DFT results

Calculations on platinum(II) sulfate in C2/c, No. 15 with DFT-r2SCAN yield a shortest S–O bond length of 1.48 Å and a shortest Pt–O bond length of 2.02 Å.
With DFT-r2SCAN, we obtain for kyawthuite (bismuth antimonate) in C2/c, No. 15 a shortest Sb–O bond length of 1.96 Å and a shortest Bi–O bond length of 2.27 Å.
Calculations on Zr4CuC2N in R-3m with DFT-r2SCAN yield a shortest Zr–C bond length of 2.30 Å, a shortest Zr–N bond length of 2.34 Å and a shortest Zr–Cu bond length of 2.76 Å.
Calculations on CaLa2Ir in R3m, No. 160 with DFT-r2SCAN yield a shortest La–Ir bond length of 2.86 Å and a shortest Ca–La bond length of 4.18 Å.
With DFT-r2SCAN, we obtain for Sc2Zr3Ge4 in P2_1/c, No. 14 a shortest Zr–Ge bond length of 2.69 Å, a Ge–Ge nearest-neighbor distance of 2.70 Å and a shortest Sc–Ge bond length of 2.80 Å.
With r2SCAN+U, we obtain for cobalt(IV) oxide in C2/m, No. 12 a shortest Co–O bond length of 1.80 Å.
Calculations on Fe5Pd6Cu in Immm, No. 71 with DFT-r2SCAN yield a shortest Pd–Cu bond length of 2.61 Å, a shortest Fe–Pd bond length of 2.63 Å and a Fe–Fe nearest-neighbor distance of 2.68 Å.
Calculations on ScHf5Co6 in Cmmm, No. 65 with DFT-r2SCAN yield a shortest Hf–Co bond length of 2.72 Å and a shortest Sc–Co bond length of 2.76 Å.
Calculations on Nb2In in I4/mmm with DFT-r2SCAN yield a Nb–Nb nearest-neighbor distance of 2.80 Å and a shortest Nb–In bond length of 3.01 Å.
Calculations on KCaYCl6 in P-31c, No. 163 with r2SCAN+rVV10 yield a shortest Y–Cl bond length of 2.64 Å, a shortest Ca–Cl bond length of 2.73 Å and a shortest K–Cl bond length of 3.10 Å.
With r2SCAN+rVV10, we obtain for ordered Cs1.5Na0.5AuP in Pm, No. 6 a shortest Au–P bond length of 2.38 Å, a shortest Na–P bond length of 3.06 Å, a shortest Cs–P bond length of 3.45 Å and a shortest Cs–Na bond length of 3.61 Å.
Calculations on LaY2Te3 in P-3m1 with r2SCAN+rVV10 yield a shortest Y–Te bond length of 3.06 Å and a shortest La–Te bond length of 3.22 Å.
With DFT-r2SCAN, we obtain for Sc2MnFeGe2C in Cm, No. 8 a shortest Fe–C bond length of 1.84 Å, a shortest Mn–C bond length of 1.85 Å, a shortest Fe–Ge bond length of 2.38 Å, a shortest Mn–Ge bond length of 2.39 Å and a shortest Sc–C bond length of 2.39 Å.
Calculations on C13H10INO4 in P-1 with r2SCAN+rVV10 yield a shortest C–H bond length of 1.08 Å, a shortest C–O bond length of 1.20 Å, a shortest C–N bond length of 1.29 Å, a C–C nearest-neighbor distance of 1.35 Å and a shortest C–I bond length of 2.09 Å.
With DFT-r2SCAN, we obtain for LaNiZn4 in P-6m2, No. 187 a shortest Ni–Zn bond length of 2.57 Å, a Zn–Zn nearest-neighbor distance of 2.57 Å and a shortest La–Ni bond length of 3.05 Å.
With DFT-r2SCAN, we obtain for ScZr2InC in P4/mmm a shortest Sc–C bond length of 2.26 Å, a shortest Zr–C bond length of 2.29 Å and a shortest Zr–In bond length of 3.22 Å.
With r2SCAN+U, we obtain for NiMnSbO6 in P-31c, No. 163 a shortest Mn–O bond length of 1.89 Å, a shortest Sb–O bond length of 1.98 Å and a shortest Ni–O bond length of 2.08 Å.
With r2SCAN+rVV10, we obtain for ordered CsSn0.25Ge0.75Cl3 in Im-3m, No. 229 a shortest Ge–Cl bond length of 2.58 Å, a shortest Sn–Cl bond length of 2.73 Å and a shortest Cs–Cl bond length of 3.75 Å.
With DFT-r2SCAN, we obtain for silver(I) hexafluoroarsenate in Fm-3m, No. 225 a shortest As–F bond length of 1.74 Å and a shortest Ag–F bond length of 2.43 Å.
Calculations on ytterbium fluoride selenite in P-1, No. 2 with DFT-r2SCAN yield a shortest Se–O bond length of 1.67 Å and a shortest Yb–F bond length of 2.15 Å.
Calculations on Sc4ZrO in C2/c, No. 15 with DFT-r2SCAN yield a shortest Sc–O bond length of 2.23 Å and a shortest Sc–Zr bond length of 3.17 Å.
With r2SCAN+rVV10, we obtain for C6H4ClN3O5 in P21/c a shortest C–H bond length of 1.08 Å, a shortest O–N bond length of 1.22 Å, a shortest C–N bond length of 1.30 Å, a shortest C–O bond length of 1.32 Å, a C–C nearest-neighbor distance of 1.38 Å and a shortest C–Cl bond length of 1.72 Å.
With DFT-r2SCAN, we obtain for MgAu5 in C2/m, No. 12 an Au–Au nearest-neighbor distance of 2.86 Å and a shortest Mg–Au bond length of 2.86 Å.
Calculations on Ti4BC2 in Cmcm with DFT-r2SCAN yield a shortest Ti–C bond length of 2.09 Å and a shortest Ti–B bond length of 2.24 Å.